freestanding (011)-oriented monoclinic Hf₀.₅Zr₀.₅O₂ (P21/c) thin film with a thickness of 16 cation layers, plane-by-plane Hf/Zr ordering, uncovered surfaces; r²SCAN+rVV10 (remark: not checked against measurements); spacing between cation layers 13 and 14 (counted from the face with the higher vacuum level): 1.494 Å; spacing between cation layers 14 and 15 (counted from the face with the higher vacuum level): 2.261 Å; spacing between cation layers 15 and 16 (counted from the face with the higher vacuum level): 1.283 Å